DFT results

amorphous phase of InGaZnO4 (270 K/ps quench), 13 O atoms (those within 4 Å of the defect) at an O vacancy holding one H (charge +1; as H on metal; the missing O was bonded to 2 In and 1 Ga; nearest metals Ga at 1.9 Å, In at 2.1 Å, In at 2.5 Å, Ga at 3.5 Å and In at 3.5 Å) | r²SCAN (remark: not checked against measurements; a learned potential made the glass; without the cell's charged background, about 0.2 eV higher per unit of positive charge) | initial-state contribution to the mean oxygen 1s binding-energy shift from the same atoms in the absence of the defect: 0.13 eV
hafnon (HfSiO4), oxygen divacancy, charge +1, spin 1/2, about C2v symmetry, nucleus: O with 1 Si at 1.66 Å and 2 Hf at 2.13 to 2.28 Å, 1.66 Å from the atom with the most spin, mean of 2 alike | HSE | l = 1 component of the spin population in the atom's PAW sphere: 0.023 electrons
aluminum atom replacing hafnium in a free-standing 1T-HfS2 monolayer | dielectric-dependent range-separated hybrid r2SCAN (remark: depends on the cell's size; one charge is never the lowest in HSE06 (negative U); such values missed their lab check) | donor level (+/0) above Ev: 0.90 eV | donor level (+/0) below Ec: 2.15 eV | Fermi-level position of the +1/0 charge-state transition, with the vacuum level as zero: -6.59 eV | acceptor level (0/−) above Ev: 0.67 eV | acceptor level (0/−) below Ec: 2.38 eV | Fermi-level position of the 0/-1 charge-state transition, with the vacuum level as zero: -6.82 eV
amorphous In-Zn oxide (In:Zn = 1:5), O atom (bonded to 1 In and 3 Zn; 3.64 Å from the defect) at an O vacancy holding one H (charge +1; as H on metal; the missing O was bonded to 3 In; nearest metals In at 2.1 Å, In at 2.2 Å, In at 2.9 Å, In at 3.5 Å and Zn at 3.6 Å) | LAK on r2SCAN geometries (remark: such values missed their lab check; a learned potential made the glass) | C_Q(¹⁷O): 2.82 MHz
nitrided SiO2 on Si0.75Ge0.25(110) strained to Si, Si atom (bonded to 3 O at 1.60 to 1.62 Å and 1 N at 1.72 Å; 0.9 Å into the amorphous SiO2 from the interface) in a stack | HSE06 ΔSCF (remark: atoms' shifts narrowly missed their lab check; one small model of the interface; the frozen core made Si's shifts 12% too large in test molecules; includes this model's interface dipole) | Si 2p core-level shift with respect to the mean binding energy in the Si0.75Ge0.25 interior: 2.91 eV
zinc-blende GaSb [F-43m], ruthenium-on-gallium substitution | r2SCAN+rVV10 (remark: the spin is unsure) | unpaired-electron count n_unp at a net charge of +1: 0.0 | unpaired-electron count n_unp at a net charge of 0: 1 | unpaired-electron count n_unp at a net charge of -1: 0.0 | Ru site-projected magnetic moment inside the PAW augmentation sphere, defect charge 0: 0.55 Bohr magnetons
cyclo[CH2CH2CH2CH2CH2CH2CH2CH]* → cyclo[CH2CH2CH2CH2CH2CH2CHCH]* + H* on Rh(111) | r2SCAN+rVV10//rev-vdW-DF2 (remark: not checked against measurements; the slab's lower magnetic state isn't used) | reaction energy E_rxn, non-interacting separate adsorbates: -0.62 eV
an isolated pair of neutral Zr and I atoms, lowest electronic state found, relative to the separate atoms | scalar-relativistic Hartree-Fock (remark: not checked against measurements) | interaction energy at a separation of 0.8 Å: 629.8 eV | interaction energy at a separation of 0.9 Å: 402.1 eV | interaction energy at a separation of 1 Å: 268.9 eV | interaction energy at a separation of 1.1 Å: 184.9 eV | interaction energy at a separation of 1.2 Å: 129.0 eV | interaction energy at a separation of 1.3 Å: 89.41 eV
SrCu2Ga [R-3m], r2SCAN structure | PBEsol + Boltzmann transport with a constant relaxation time (remark: the same calculation in r2SCAN missed its lab check on Hall coefficients for a constant mean free path; the mean Hall coefficient's sign depends on the scattering that is assumed; so anisotropic that a polycrystal's value can lie far from the mean) | initial slope dρ_H/dB of the ordinary Hall resistivity for B ∥ a at 295 K (negative if electron-like): 0.175 ×10⁻¹⁰ m³/C | normal Hall coefficient at 295 K in a weak magnetic field parallel to c (negative for n-type conduction): 1.38 ×10⁻¹⁰ m³/C | orientation-averaged normal Hall coefficient at 295 K (low field, negative for n-type conduction): 0.578 ×10⁻¹⁰ m³/C
surface decomposition of CH3CHCHC* to CH2CHCHC* + H* on the Al termination of θ-CuAl2(001) | rev-vdW-DF2 (remark: not checked against measurements) | reaction energy E_rxn, non-interacting separate adsorbates: 0.24 eV
NH2 on F/Mo(321) at an F precoverage of 7.2 atoms/nm², 1.11 nm² surface supercell | RPBE//rev-vdW-DF2 (remark: the same calculation in rev-vdW-DF2 missed its lab check on clean surfaces) | energy of formation from NH3(g) and H2(g): -0.67 eV | adsorption energy difference from the bare surface (positive if weaker): 0.64 eV
Heusler ScCu2In [Fm-3m] | r2SCAN+SOC (remark: not checked against measurements) | total Fermi surface area, summed over both spins: 22.5 Å⁻² | average Fermi velocity: 6.81 ×10⁵ m/s | DOS at EF: 0.375 states/(eV atom)
Ti [P63/mmc], B atoms randomly occupying interstitial sites, 12.0 for every 100 atomic sites of the perfect crystal | GGA-PBEsol (remark: the lattice partly rebuilt itself on relaxing; a cell changed shape, which a film might not allow) | volumetric mass density: 4.67 g/cm³ | volume change relative to the perfect crystal with the same number of lattice sites (uncertainty at least 0.5 percentage points): 4.4 %
gas-phase reaction Al(allyl)Me2 → AlMe2 + allyl | a collision-limit estimate on r2SCAN-D4//PBE0-D3(BJ) (remark: not checked against measurements) | log₁₀ of the upper-bound high-pressure-limit rate coefficient in s⁻¹ at 200 °C: -10.4 | log₁₀ of the upper-bound high-pressure-limit rate coefficient in s⁻¹ at 300 °C: -5.3 | log₁₀ of the upper-bound high-pressure-limit rate coefficient in s⁻¹ at 400 °C: -1.8
MoBr adsorbed on Si-terminated tetragonal MoSi2(112) precovered with 12.1 O per nm², 1.24 nm² cell | rev-vdW-DF2 (remark: the surface itself rearranges; the layer rearranges into a higher form than its reference, and a lower one may exist; the layer has a lower arrangement that the search missed; may include a further rebuilding of the surface) | minimum adsorbate–surface Mo–Si distance: 2.49 Å | shortest adsorbate-surface Mo-Mo bond length: 2.60 Å | Mo–Br bond distance in the adsorbate: 2.46 Å
pair of neutral Ga and Sn atoms in vacuum, lowest-energy electronic state found | scalar-relativistic r2SCAN | HOMO energy at 2.2 Å: -4.68 eV | HOMO energy at 2.4 Å: -4.82 eV
oxygen interstitial (O_i) in amorphous In-Zn oxide with In:Zn = 5:1, at the position where it settles into a peroxide moiety at charge 0, one O bridging In atoms at 2.16 and 2.24 Å, the other bridging In atoms at 2.16 and 2.28 Å | DD-PBE0 (remark: a learned potential made the glass; not checked against measurements, and a related check on crystals missed; a single hole may be bound too weakly; one site in one model; includes a lasting rearrangement of the glass) | acceptor level (0/−) below Ec: 0.17 eV | double acceptor level (−/2−) below Ec: 1.07 eV | acceptor level (0/−) above Ev: 2.21 eV | double acceptor level (−/2−) above Ev: 1.32 eV
wurtzite GaN, beryllium-on-gallium substitution, lowest-energy structure taken separately for each charge | DD-r2SCAN (remark: not checked against measurements) | V_rel (q = 0): -3.2 Å^3 | strain derivative of the formation energy in charge state 0 under tensile biaxial strain in the (001) plane: 106 meV/% | strain derivative of the defect formation energy under uniaxial tension along [100], charge state 0: 36 meV/%
monoclinic Ga2O3, manganese-on-gallium substitution, Ga site surrounded by 6 O atoms averaging 2.00 Å away, m_tot(q = +1) = 3 μB, m_tot(q = 0) = 4 μB | DD-r2SCAN + one-dimensional multiphonon theory with HSE06 coupling (remark: from an extrapolated curve; other routes probably dominate; depends on where the coupling is taken; such values missed their lab check badly, and real capture can be far faster) | electron trapping cross-section at 300 K, direct multiphonon mechanism, trap charge +1 before capture: 3e-19 cm²
rutile GeO2 [P42/mnm], nitrogen-on-oxygen substitution, charge 0, spin 1/2, about C2v symmetry, nucleus: O with 3 Ge at 1.88 to 1.90 Å, 2.47 Å from the atom with the most spin | PBEsol on HSE06 geometries | ¹⁷O A_iso: 4.74 MHz | ¹⁷O anisotropic HFCC A_aniso (A∥ = A_iso + 2A_aniso): -2.27 MHz | ¹⁷O quadrupolar coupling constant CQ: 7.24 MHz | Voronoi spin population of the atom: 0.009 electrons
Si [Fd-3m], substitutional As on the Si site at the 30° Shockley partial dislocation, Burgers vector 1/6⟨112⟩, line along ⟨110⟩, glide plane (111), core structure: glide set, with its core atoms paired along the line, one defect per 15.4 Å of line | HSE06 on r2SCAN geometries (remark: the same calculation in r2SCAN missed its lab check) | binding energy to the dislocation in charge state +1 (positive = attractive): 0.12 eV
pair of neutral He and Ag atoms in vacuum, lowest-energy state found, with respect to the isolated atoms | scalar-relativistic r2SCAN (remark: not checked against measurements) | interaction energy at a separation of 0.7 Å: 70.84 eV | interaction energy at a separation of 0.8 Å: 43.95 eV | interaction energy at a separation of 0.9 Å: 27.70 eV | interaction energy at a separation of 1 Å: 17.55 eV | interaction energy at a separation of 1.1 Å: 11.17 eV | interaction energy at a separation of 1.2 Å: 7.172 eV
clean (110)-oriented NiAl surface, C atom (bonded to H and 2 C; one of 5 alike) of intact adsorbed aniline, at a coverage of 1.08/nm² | r2SCAN on r2SCAN+rVV10 geometries | Q_Bader of C (ground state): 0.00 e | QTAIM charge of C in the presence of the core hole, including the hole's charge: -1.27 e | change in adsorbate Bader electron population from the ground state to the core-hole state (overestimates electron transfer): 0.68 | range of initial-state C 1s core-level shifts among like atoms (max − min): 0.19 eV
Al3Nb [I4/mmm], oxygen interstitial, Al3Ti-type structure | LAK + defect scattering theory (remark: not checked against measurements; only the initial slope, as a whole at.% may add far less) | average residual resistivity per at.% over crystal directions, dilute limit: 19.2 μΩ cm per at.%